Computed values

Task: estimate the GGA-PBEsol result for the band of the antisymmetric Si-O stretch of O bonded to two Si (one mode per cell) at the reacting site after the step O-H* + SiH3(NiPr2) → O-SiH3* + HNiPr2 on α-cristobalite SiO2(101) with 4.9 single silanols per nm² (1.6 nm² cell) (remark: such values missed their lab check in r2SCAN+rVV10; another conformer than in r2SCAN+rVV10; the product may have lower forms).
Answer: harmonic wavenumber 1144 cm-1